amorphous InGaZnO4, O atom (bonded to 3 In and 1 Ga; 3.48 Å from the defect) at an O vacancy (charge 0; the missing O was bonded to 1 In, 1 Ga and 1 Zn; nearest metals Zn at 1.7 Å, Ga at 1.7 Å, In at 2.5 Å, Ga at 2.6 Å and In at 2.9 Å) by LAK on r²SCAN geometries (remark: such values missed their lab check; a learned potential made the glass; includes a lasting rearrangement of the glass; the sign means little, as η is near 1) → ¹⁷O QCC (C_Q) -2.26 MHz